Simulation summary

Within r2SCAN, ZnNi₃Ca₂Si₄ in P4̄m2, #115 is found to have an interband contribution to ε_2 at 3 eV of 8.0 and an interband contribution to ε_2 at 5 eV of 7.6.

Al₃In₂RhY₃ in P6̄2m, #189 was studied in r2SCAN, where its interband contribution to ε_2 at 3 eV equals 15 and its interband contribution to ε_2 at 5 eV equals 8.7.

Ti3NiIr2Al3 in P-62m was studied in r2SCAN, where its interband contribution to ε_2 at 3 eV equals 17 and its interband contribution to ε_2 at 5 eV equals 11.

Within r2SCAN, Ba2Mg6In in C2/m is found to have an interband contribution to ε_2 at 3 eV of 7.8 and an interband contribution to ε_2 at 5 eV of 1.8.

Within r2SCAN, PdRhRuTa in Pmmm, #47 is found to have an interband contribution to ε_2 at 3 eV of 30 and an interband contribution to ε_2 at 5 eV of 10.

Zr5TaSb2 in I4/mcm was studied in r2SCAN, where its interband contribution to ε_2 at 0.5 eV equals 50, its interband contribution to ε_2 at 0.75 eV equals 45, its interband contribution to ε_2 at 1 eV equals 42, its interband contribution to ε_2 at 1.25 eV equals 32, its interband contribution to ε_2 at 1.5 eV equals 28 and its interband contribution to ε_2 at 2 eV equals 21.

Within r2SCAN, Ni₉Cr₂Sb in P4/mmm, #123 is found to have an interband contribution to ε_2 at 3 eV of 15 and an interband contribution to ε_2 at 5 eV of 6.5.

Within r2SCAN+rVV10, AgIr₂La₄ in R3̄m, #166 is found to have an interband contribution to ε_2 at 3 eV of 9.9 and an interband contribution to ε_2 at 5 eV of 6.5.

eta-Ti₃N₂ was studied in r2SCAN, where its interband contribution to ε_2 at 0.5 eV equals 71, its interband contribution to ε_2 at 0.75 eV equals 45, its interband contribution to ε_2 at 1 eV equals 37, its interband contribution to ε_2 at 1.25 eV equals 34, its interband contribution to ε_2 at 1.5 eV equals 30 and its interband contribution to ε_2 at 2 eV equals 22.

Ga₈Ni₄Y in I4/mmm, #139 was studied in r2SCAN, where its interband contribution to ε_2 at 3 eV equals 16 and its interband contribution to ε_2 at 5 eV equals 13.

Within r2SCAN, AgPd₆Ba₂Sb in C2/m, #12 is found to have an interband contribution to ε_2 at 0.5 eV of 34, an interband contribution to ε_2 at 0.75 eV of 22, an interband contribution to ε_2 at 1 eV of 24, an interband contribution to ε_2 at 1.25 eV of 22, an interband contribution to ε_2 at 1.5 eV of 21 and an interband contribution to ε_2 at 2 eV of 19.

RhTiSrP₂ in I4̄m2, #119 was studied in r2SCAN, where its interband contribution to ε_2 at 3 eV equals 11 and its interband contribution to ε_2 at 5 eV equals 7.3.